CIn4Cl6O (R3m) | r2SCAN+D3(BJ) | formation energy per atom: -0.94 eV per atom